DFT results

O vacancy with added H near the amorphous Al2O3/amorphous In3GaZn2O8 interface, a-In3GaZn2O8 side of interface 2, d = 0.6 Å; HSE (remark: one site in one model; a lower structure may be missing; the passivant doesn't stay bonded at the defect; not checked against measurements); H dissociation energy to interstitial H 5.3 Å into a-In3GaZn2O8, EF at the VBM of a-In3GaZn2O8 -1.05 eV; energy to release H to an interstitial site 5.3 Å into amorphous In3GaZn2O8, Fermi level at mid-gap of amorphous In3GaZn2O8 -1.05 eV